Calculated properties

KCdCl3 in Pnma by r2SCAN+rVV10 -> n(K 3p) per atom summed over filled states 6.0, occupied K 3p band center relative to the valence band maximum -11.21 eV, n(Cd 4d) per atom summed over filled states 10, occupied Cd 4d band center relative to the valence band maximum -6.45 eV, n(Cl 3p) per atom summed over filled states 5.7, occupied Cl 3p band center relative to the valence band maximum -1.25 eV